Simulation summary

formula & theory & remark & zero-charge formation energy relative to hcp Co and alpha-B [eV] \\
\hline
Co on B's site in free-standing monolayer h-BN & rev-vdW-DF2 & depends on the cell's size; not checked against measurements & 6.23 \\